compound	symmetry	case	functional	remark	result
reaction Al(Me-amd)* → Al* + Me-amd* on Al-terminated Ni2Al3(10-11)	-	Me-amd: N,N'-dimethylacetamidinate	optB88-vdW//rev-vdW-DF2	this method puts whole depositions too far uphill	reaction energy for separately adsorbed reactants and products -0.43 eV
gaseous Hf(OMe)4(OMe2)	-	name: (dimethyl ether)tetramethoxohafnium	ωB97M-V//ωB97X-D3(BJ)	-	O 2p AO contribution to the ionized MO (vertical ionization) 79 %; H 1s AO contribution to the ionized MO (vertical ionization) 14 %; C 2p AO contribution to the ionized MO (vertical ionization) 5 %; rms radius of the orbital vacated by ionization without geometry relaxation 2.3 angstrom
diamond cubic Si	Fd-3m, No. 227	substitutional Se dopant paired with a substitutional Sb dopant (Se_{Si}–Sb_{Si}), charge 0, spin 1/2, about C3v symmetry, nucleus: Sb with 3 Si at 2.54 to 2.55 Å, part of the defect, 3.94 Å from the atom with the most spin	r²SCAN on HSE06 geometries	probably depends on the cell's size	electric quadrupole coupling eQV_zz/h of the antimony-121 nucleus 226 MHz; Voronoi spin population of the atom 0.006 electrons
O interstitial in amorphous In-Zn-O (In:Zn = 1:3)	-	at a site where it rests at charge 0 as a peroxide ion, with O bonded to Zn at 2.01 Å, Zn at 2.09 Å, In at 2.21 Å, and O bonded to Zn at 1.97 Å, In at 2.15 Å, Fermi level at the conduction band minimum, against ½O2	HSE06	a learned potential made the glass; not checked against measurements, and a related check on crystals missed; one site in one model	E_form, charge state 0 0.74 eV; E_form, charge state -2 -0.17 eV
(0001)-oriented wurtzite-phase ZnO, surface-hydroxylated to 5.6 bridging OH groups/nm²	-	N atom (in C6H15InN; bonded to 3 C; accepting an H bond from O) of the adsorbed product of the step O-H* + InMe2(dmp) → O-InMe(dmp)* + CH4 (dmp = 3-dimethylaminopropyl), coverage 0.92 per nm²	HSE06 ΔSCF on r²SCAN+rVV10 geometries	not checked against measurements; the slab has an unscreened polarization field; the product may have lower forms	core-level N 1s binding-energy shift (relative to N bonded to 3 C and In in gaseous InMe2(dmp)) -2.36 eV
the aqueous cleavage of the Si-O bond of Si(CH3)F2-OSiH3 (a cluster model of a low-k organosilicate) by HF	-	3 further explicit waters, etchant at 1 mol/L, associative path	ωB97M-V/C-PCM//B3LYP-D4	this method missed its lab check	product-complex free energy at 25 °C, referenced to the free reactants 36.9 kJ/mol
amorphous Al2O3 film on amorphous InGa3Zn2O8	-	O atom (bonded to 1 H at 0.97 Å, 1 Zn at 2.01 Å and 1 Sn at 2.02 Å; bonded to the added H and Sn; 1.5 Å into the amorphous InGa3Zn2O8 from the interface) at Sn on Ga's site with added H (charge +2; 0.6 Å into the amorphous InGa3Zn2O8 from the interface) in a stack	PBEsol ΔSCF on HSE06 geometries	atoms' shifts narrowly missed their lab check; one small model of the interface; includes a wider rearrangement of the stack; an unsure alignment	O 1s binding energy shift relative to the average inside the defect-free amorphous InGa3Zn2O8 0.93 eV; oxygen 1s chemical shift excluding final-state screening, referred to the average photoemission line inside the amorphous InGa3Zn2O8 film without the defect 0.25 eV; final-state shift ΔEFS(O 1s) vs. the mean line inside a-InGa3Zn2O8 without the defect 0.68 eV
InGaZnO4	P2/m	Rh on Ga's site, Ga and Zn ordered in rows, charge -1, spin 1/2, about Cs symmetry, nucleus: O with 2 Zn at 1.92 Å, 1 Ga at 1.96 Å and 1 Rh at 2.25 Å, 2.25 Å from the atom with the most spin	HSE06	-	integrated p spin density inside the atomic PAW sphere 0.071 electrons
reconstructed amorphous Al2O3 with F	-	one impact of a neutral 35 eV Ar atom, incident along the normal, aimed at a point 0.1 Å from the highest Al atom, on a line that passes 0.84 Å from F 1.3 Å above the top and 0.10 Å from Al at the top, slab at 0 K, depths below the host's highest atom, negative above it	r²SCAN molecular dynamics	one trajectory, not a mean; a learned potential made the glass	instantaneous projectile kinetic energy (t = 31.2 fs) 7.72 eV; instantaneous projectile kinetic energy (t = 46.4 fs) 2.36 eV; instantaneous projectile kinetic energy (t = 66.8 fs) 1.74 eV; instantaneous projectile kinetic energy (t = 93.5 fs) 1.21 eV; instantaneous projectile kinetic energy (t = 118.8 fs) 1.41 eV; instantaneous projectile kinetic energy (t = 142.5 fs) 1.40 eV
TaC	Fm-3m	Os on C's site, rich limits set by the pure elements or spontaneous vacancies, ignoring other compounds	r2SCAN	not checked against measurements	defect formation energy of dissolved Os, Ta-rich chemical potentials, bulk Os reference 6.20 eV; defect formation energy of dissolved Os, C-rich chemical potentials, bulk Os reference 6.83 eV
Ga2O3 in the amorphous phase	-	O atom (bonded to 3 Ga; 3.86 Å from the defect) at interstitial H (charge -1; as a hydroxyl; nearest metals Ga at 2.3 Å, Ga at 2.3 Å, Ga at 2.4 Å, Ga at 2.5 Å and Ga at 2.9 Å)	LAK on r²SCAN geometries	such values missed their lab check; a learned potential made the glass; metals trap two of the electrons; includes a lasting rearrangement of the glass	¹⁷O quadrupole coupling constant (C_Q) 4.37 MHz
the reaction CHNH* → CH* + NH* on Al-terminated NiAl(100)	-	-	RPBE//rev-vdW-DF2	not checked against measurements	reaction energy for separately adsorbed reactants and products -0.19 eV
amorphous oxide with a metal composition of In:Ga:Zn = 10:1:1	-	O atom (bonded to 3 In; 3.97 Å from the defect) at interstitial H (charge -1; as a hydroxyl; nearest metals In at 2.6 Å, In at 2.6 Å, In at 2.7 Å, In at 2.8 Å and In at 3.1 Å)	r2SCAN	not checked against measurements; a learned potential made the glass; it may ionize in a larger cell; metals trap two of the electrons, and in HSE06 such forms are almost never as stable as charge +1; without the cell's charged background, about 0.2 eV higher per unit of positive charge; with the core hole its sign may differ	O 1s XPS binding energy shift (initial-state approximation) referenced to the mean of all O sites in the defect-free film -0.06 eV; initial-state contribution to the O 1s binding energy shift, referenced to the same atom with no defect present -0.02 eV
amorphous GaZnO_x (Ga/Zn = 1/2)	-	Zn atom (bonded to 5 O; 3.76 Å from the defect) at an O vacancy holding one H (charge -1; as H on metal; the missing O was bonded to 1 Ga and 3 Zn; nearest metals Zn at 1.8 Å, Zn at 1.9 Å, Ga at 2.3 Å, Zn at 2.4 Å and Zn at 3.3 Å)	LAK on r²SCAN geometries	such values missed their lab check; a learned potential made the glass; metals trap two of the electrons, and in HSE06 such forms are almost never as stable as charge +1; includes a lasting rearrangement of the glass	nuclear quadrupole coupling constant C_Q of ⁶⁷Zn -12.3 MHz
C on Hf's site near the interface of monoclinic HfO2(001) on amorphous SiO2	-	0.4 Å into the monoclinic HfO2 from interface 2, at a site bonded to 7 O	HISS	one site in one model; a metastable level in HSE06; includes a wider rearrangement of the stack; its depth differs with its charge; the same calculation in HSE06 missed its lab check	Et − EV (-1/-2, m-HfO2) 4.29 eV
Si-Si bond cleavage in SiH2(SiH3)-SiH3 (a cluster model of silicon) by HF in aqueous solution	-	4 further explicit waters, etchant at 1 mol/L, direct path with no adduct	r²SCAN-D4/SMD//B3LYP-D4	this method missed its lab check	ΔG‡ at 25 °C (maximum rise in G from the reactants or any prior minimum) 106.0 kJ/mol; decadic logarithm of the Eyring–Polanyi rate per bond in s⁻¹ at 25 °C with etchant at 1 mol dm⁻³ -5.8
coherent, periodic (111) multilayer of perovskite-phase BaTiO3 and BaSnO3	-	1 and 1 cation planes in turn, stress-free, space group Fm-3m, pseudocubic axes a ≤ b ≤ c, single domain at 0 K and fixed strain	PBEsol	the same calculation in r2SCAN+rVV10 missed its lab check	effective dielectric permittivity across the layers for a field swing of ±1 MV/cm 32.3; change in cross-plane polarization from 0 to 1 MV/cm 2.77 μC/cm2; stored energy density U at 1 MV/cm along the stacking direction 1.37 J/cm³
unpassivated GaAs(110) surface	-	etch step *GaBr + Br2(g) → *GaBr-Br + Br (on 1 As), where Br is shared with Ga (Br2 splitting its Br-Br bond; once the site has reacted with 1 Br2), 1.35 nm² cell	r²SCAN+rVV10	the molecule first splits at other atoms; the saddle covers only a later part of the step; charges from the smooth valence density	net Bader charge on the Ga atom involved in the reaction at the transition state 0.98 e; net Bader charge on the As atom involved in the reaction at the transition state -0.18 e
gas-phase reaction SiH2I2 + CH3SH → SiHI2SCH3 + H2	-	-	CCSD(T)//ωB97X-D3(BJ)	the same calculation in ωB97M-V missed its lab check on activation energies; its basis overbinds saddles with such heavy atoms, so the barrier is probably too low	singlet TS enthalpy relative to isolated reactants (T = 298 K) 174.0 kJ/mol
surface reaction Si(CH3)3(OC(CH3)(CHC(CH3)(O)))(ads) → Si(CH3)2(OC(CH3)(CHC(CH3)(O)))(ads) + CH3(ads) on Cu(111)	-	-	optB88-vdW//rev-vdW-DF2	the same calculation in rev-vdW-DF2 missed its lab check	activation energy from the adsorbed reactant 1.84 eV; energy of the activated complex relative to the reactant in the gas phase 0.59 eV
the reaction HCOOH* → HCO* + OH* on Mo(321) precovered with 3.0 (CH3)3CN per nm²	-	1.67 nm² cell	harmonic transition-state theory on optB88-vdW//rev-vdW-DF2	the same calculation in rev-vdW-DF2 missed its lab check on clean surfaces' barriers; the layer has a lower arrangement that the search missed; counts from the reactant's rearranged layer; the top may be too high, as its layer is in a higher form than the reactant's; the search may have missed a lower arrangement of the layer	log10 of the backward rate constant in site⁻¹ s⁻¹ at 300 °C and unit coverages -6.7
fluorinated monoclinic HfO2(001), with 7.6 bridging F per nm²	-	O atom (bonded to C, and to Hf of the surface) of intact adsorbed HCOOH, coverage 0.95 per nm²	HSE06 ΔSCF on r²SCAN+rVV10 geometries	not checked against measurements; one of several forms of this termination; the surface is metastable, as it has a lower form	O 1s XPS chemical shift referenced to the O atom bonded to C in the free HCOOH molecule -0.18 eV
the first transition state in the aqueous cleavage of the Si-O bond of Si(OH)3-OSi(OH)2F (a cluster model of SiO2) by OH⁻	-	3 further explicit waters, etchant at 1 mol/L, associative path; at this point: Si-O forms and 2 H transfers	B3LYP-D4/C-PCM	-	length of the Si–O bond to the leaving group 1.665 angstrom; imaginary frequency (absolute value) 979 cm^-1; d(Si–O) of the forming bond 1.879 angstrom; angle between the forming bond and the leaving-group bond 87 deg
aqueous-phase oxidation of Ga(OH)2(H2O)-AsH2 (a model cluster for GaAs) with H2O2 at the Ga-As bond	-	3 further explicit waters, etchant at 1 mol/L, multistep oxidation	LC-ωPBE-D3(BJ)/SMD//B3LYP-D4	this method missed its lab check; includes the metal's uptake of water; the metal may hold too few waters	Gibbs energy of the first transition state relative to the separated reactants (Ga-O forms, Ga-O breaks and 3 H transfers, 25 °C) 38.2 kJ/mol; Gibbs energy with respect to the infinitely separated reactants of the intermediate with the bond intact and a new group other than water coordinated to the metal at 25 °C 5.2 kJ/mol; Gibbs energy of the second transition state relative to the separated reactants (Ga-O forms, As-O forms, Ga-As breaks and O-O breaks, 25 °C) 140.7 kJ/mol